{"compound": "Ru₃RhAl₄", "space_group": "P4/mmm", "method": "GGA-PBEsol", "elastic tensor component C33 [GPa]": 353.9, "elastic tensor component C44 [GPa]": 128.7, "Poisson's ratio (Voigt–Reuss–Hill average)": 0.276, "longitudinal sound velocity vl (polycrystalline) [km/s]": 6.774, "vt (polycrystal) [km/s]": 3.770, "θD from elastic constants [K]": 529.5}
{"compound": "Hf₄GeC₂P", "space_group": "P6̄m2", "method": "GGA-PBEsol", "elastic tensor component C33 [GPa]": 320.5, "elastic tensor component C44 [GPa]": 140.2, "Poisson's ratio (Voigt–Reuss–Hill average)": 0.229, "longitudinal sound velocity vl (polycrystalline) [km/s]": 5.370, "vt (polycrystal) [km/s]": 3.185, "θD from elastic constants [K]": 424.1}